Computed values

Compound & Symmetry & Case & Theory & Result \\
\hline
Sc5In2N7 & I4/mmm & -2.25% equibiaxial strain in (001), other strain components zero & PET-OMat-S (machine-learned potential) & elastic strain energy 18.31 meV atom⁻¹; average in-plane stress (tensile positive) -11.65 GPa \\
InGaAl2N4 & Pm & under +4.5% shear between [001] and [010] & PET-OMat-S (machine-learned potential) & elastic strain energy 7.140 meV atom⁻¹; tangential stress 4.159 GPa \\
Fe2Ni & P-3m1 & -3.6% equibiaxial strain in (0001), other strain components zero & EAM (force field) & elastic strain energy 47.64 meV atom⁻¹; average in-plane stress (tensile positive) -21.97 GPa \\
KLaHf2O6 & I-42m & +1.5% uniaxial strain along [001] & PBE & elastic strain energy 2.444 meV atom⁻¹; uniaxial stress (tension positive) 3.845 GPa \\